As substituting for Ga near the interface of HfO₂ on GaAs(110), d = 1.1 Å from interface 2 on the GaAs side, lower GaAs (110) face contacting HfO₂, 3×As + 1×O coordination | HISS (remark: one site in one model; includes a wider rearrangement of the stack; the defect moves or rebonds away from this site; not converged with the cell's size; the same calculation in HSE06 missed its lab check) | transition level above valence band of GaAs (0/-2): 1.16 eV
V_O–2H complex near the Al₂O₃/As-terminated GaAs(001) interface, a-Al₂O₃ region, 1.8 Å from interface 1 (top face of As-terminated GaAs(001) facing Al₂O₃) | HSE06 hybrid DFT (remark: one site in one model; a metastable level; the passivant doesn't stay bonded at the defect; its depth differs with its charge; this method missed its lab check) | transition level above valence band of GaAs (+2/+1): 0.54 eV